Q: What does r2SCAN+rVV10 give for I41/amd HfSiO4(110) on Fm-3m TiC(100) (remark: an idealized interface; this method failed its lab check)?
A: The reciprocal of the relaxed-ion interface capacitance per unit area is 1.1 m²/F and the ΔEOT (relaxed ions) is 0.4 Å.

Q: What does r2SCAN+rVV10 give for PtCoO₂(112̄0) with a CoGe(110) overlayer?
A: The interface separation energy is 2.71 J/m², the shortest interatomic distance across the interface is 1.86 Å and the work function of CoGe minus that of PtCoO₂ is 0.02 eV.